TlCrCl3 in P3121 was studied in r²SCAN+U, where its V/N equals 24.8 Å3/atom.